DFT results

CuZnO2 (space group P3m1), (11-20) surface, 6.4 Å film
functional: GGA-PBEsol
density of states within about 0.2 eV of the Fermi level: 0.617 states/eV per atom

HfZrCO (space group R3m), (11-20) surface, 4.9 Å film
functional: GGA-PBEsol
density of states within about 0.2 eV of the Fermi level: 0.560 states/eV per atom

tetragonal Pd₂GeSi (space group P4/mmm), (110) facet, 4.3 Å thick layer
functional: GGA-PBEsol
remark: doubtful
density of states within about 0.2 eV of the Fermi level: 0.435 states/eV per atom

BeCo (space group Pm-3m), (110) surface, 9.2 Å film
functional: GGA-PBEsol
density of states within about 0.2 eV of the Fermi level: 1.080 states/eV per atom
spin polarisation near the Fermi level: -52.70 %
largest spin moment on one atom: 0.894 μB